Simulation summary

PBEsol on r2SCAN geometries gives the recoil ejection of F from the surface of clean Ge(100)-p(2×2) buckled-dimer surface after addition of 1.6 HF per nm² (momentum imparted along the outward normal to the topmost atom, F, held to the surface by 1 F-Ge bond, 1.28 nm² surface cell at 0 K) (remark: the same calculation in r2SCAN missed its lab check on differences between elements' cohesive energies) a frozen-geometry removal energy E_rem of neutral F of 5.22 eV.
PBEsol on r2SCAN geometries gives the recoil ejection of Cl from the surface of H-covered Si(110) (one H on each first-layer Si) after incorporating 2.4 HCl units per nm² of surface (Cl atom 1.01 Å below the topmost atom, with 1 Cl-Si bond to the surface, recoil along the outward surface normal, 1.25 nm² cell, 0 K) (remark: the same calculation in r2SCAN missed its lab check on differences between elements' cohesive energies) a frozen-geometry removal energy E_rem of neutral Cl of 4.85 eV.